According to DFT-PBEsol, a random distribution of interstitial oxygen in Ni2Al3 in P-3m1 (12.0 per 100 lattice sites, begun near sites of Ni, with those atoms pushed between the sites instead) (remark: not fully relaxed) has a change in energy per interstitial (if begun instead on the site that a learned potential chose) of 0.79 eV and a change in energy per interstitial (if begun instead on the site that a DFT search chose) of 0.58 eV.
According to r2SCAN + transition-state theory, amorphous Ga2O3 with an O vacancy (180-atom cell, configuration 5) (remark: a learned potential made the glass; not checked against measurements) has a log10 of the defect's diffusivity in cm²/s (charge +2, at 100 °C) of -26.0, a log10 of the defect's diffusivity in cm²/s (charge +2, at 200 °C) of -20.4, a log10 of the defect's diffusivity in cm²/s (charge +2, at 300 °C) of -16.8 and a log10 of the defect's diffusivity in cm²/s (charge +2, at 400 °C) of -14.3.
At the PBEsol + non-self-consistent spin-orbit coupling on rescaled r2SCAN geometries level, an unsupported (001) film with a thickness of 1.83 nm, made of ZrSi2 in Cmcm (10-layer slab at 300 K, current in the [100] direction) (remark: not checked against measurements) shows a ballistic conductance per width of 5.89 G₀/nm, a ballistic conductance per cross-sectional area of 0.251 ×10¹⁵ S/m², a ratio to the bulk's ballistic conductance per area of 0.740 and a ratio to the bulk's conductivity (at the same constant relaxation time) of 0.467.
At the G0W0@ωB97X-D3(BJ)//ωB97X-D3(BJ) level, gaseous W(PF3)3 (name: tris(trifluorophosphine)tungsten) (remark: not checked against measurements) shows a binding energy of occupied level 1 (counted from the highest, with levels of like energy grouped) of 8.6 eV, a binding energy of occupied level 2 (counted from the highest, with levels of like energy grouped) of 8.8 eV, a binding energy of occupied level 3 (counted from the highest, with levels of like energy grouped) of 12.7 eV, a binding energy of occupied level 4 (counted from the highest, with levels of like energy grouped) of 14.0 eV, a binding energy of occupied level 5 (counted from the highest, with levels of like energy grouped) of 15.3 eV and a binding energy of occupied level 6 (counted from the highest, with levels of like energy grouped) of 15.6 eV.
According to DFT-HSE06, a copper–silicon defect pair (Cu_i–Si_Hf) in monoclinic HfO2 (charge 0, spin 1/2, about C1 symmetry, nucleus: O with 1 Si at 1.64 Å and 2 Hf at 2.08 to 2.19 Å, 3.1 Å from the atom with the most spin) has an isotropic ¹⁷O hyperfine coupling a of -38.1 MHz, an axial ¹⁷O hyperfine coupling b (A∥ = a + 2b) of -5.49 MHz, a quadrupole coupling eQVzz/h of ¹⁷O of -2.73 MHz, a field-gradient asymmetry η of 0.81, a net spin on the atom (in its Voronoi cell) of 0.033 electrons and a net s spin on the atom (in its PAW sphere) of 0.004 electrons.
According to ωB97M-V//ωB97X-D3(BJ), the gas-phase dissociation MnCp(CO)(PH3)⁻ → Mn(CO)(PH3) + Cp⁻ (remark: not checked against measurements) has a dissociation energy at 0 K of 2.55 eV.
According to r2SCAN+rVV10, a top Sn atom (originally bonded to 6 F) carrying 4 NMe2 (the surface has 4 F fewer) on SnF4(001) slab (1.65 nm² supercell) (remark: a state may be metastable) has a Bader charge of the Sn atom of 2.12 e, a total Bader charge of the ligands of -1.40 e, an outward displacement of the Sn atom of 2.42 Å, a length of the Sn atom's shortest bond to the surface of 2.25 Å and a number of the Sn atom's remaining bonds to the surface of 1.
At the rev-vdW-DF2 level, atomic C adsorbed on Al-terminated γ-TiAl(110) precovered with 15.3 Al per nm² (1.37 nm² cell) shows a shortest bond from adsorbate C to surface Al of 2.01 Å and a shortest bond from adsorbate C to surface Ti of 2.17 Å.